Crystal & Space group & Case & Functional & Remark & Calculated VBM–CBM gap [eV] & experiment \\
\hline
Ru$_{5}$Pt$_{4}$ intermetallic & I4/mmm & uniaxial strain ε = +2% along [110] & hybrid DFT (HSE06) & - & 0.00 & - \\
CMn2 & C2/m & spins 90° spiral & hybrid DFT (HSE06) & - & 0.00 & - \\
Pb2H3Br & P-3m1 & - & WC & - & 0.00 & - \\
BaSb (barium antimonide) & P-6m2 & - & hybrid DFT (HSE06) & - & 0.57 & - \\
La2YBiSb & Pmc21 & - & DFT (r2SCAN) & - & 0.00 & - \\
Au$_{3}$NbS$_{3}$Se & R3m & - & DD-PBE0 & - & 1.22 & - \\
Ti$_{8}$AgPdZn$_{2}$ intermetallic & I4/mmm & uniaxial strain ε = +0.5% along [001] & hybrid DFT (HSE06) & - & 0.00 & - \\
UNi$_{2}$P$_{2}$ (uranium nickel phosphide) & I4/mmm & uniaxial strain ε = +2.25% along [110] & HISS & - & 0.00 & - \\
Zr3Cr2C2N3 & I4mm & - & M06-SX & - & 0.00 & - \\
Au$_{4}$Mg$_{3}$ intermetallic & Immm & - & hybrid DFT (HSE06) & - & 0.00 & - \\
Au2CuAlTe4 & Aem2 & at 1.5 GPa & hybrid DFT (HSE06) & - & 0.00 & - \\
wurtzite-stannite Cu$_{2}$CdGeS$_{4}$ & - & ε$_{biax}$ = -1% in the (010) plane & DFT (r2SCAN) & - & 0.87 & unstrained Cu2CdGeS4 (orthorhombic, Pmn21): band gap 2.05 eV \\
Li$_{2}$MgCl$_{4}$ (lithium magnesium chloride) & Cmmm & - & DFT (LDA) & - & 5.53 & - \\
In4BP5 & R3m & - & optB88-vdW & - & 0.00 & - \\
NiB$_{2}$O$_{4}$ & C2/c & UUDD spin arrangement & DFT-PBEsol & doubtful & 1.05 & - \\
PdPbI6 & R-3m & +0.75% biaxial strain in the (0001) plane & PBEsol+DMFT & - & 0.00 & - \\